According to HSE, a nickel substitutional on tantalum (NiTa) (6-fold site) in ε-tantalum nitride in P-62m (1 in 18) has a substitution energy of 3.78 eV.
According to r2SCAN+D4, a free-standing 2D crystal of arsenic dioxide in Pnma (2 layers) has a calculated band gap of 4.13 eV.
At the PET-OMat-S (machine-learned potential) level, GaZn2Y in P63/mmc shows a volume of 19.1 Å³ per atom.
At the r2SCAN+D3(BJ) level, Hf2S3Se in P-3m1 shows a volume of 23.0 Å³ per atom.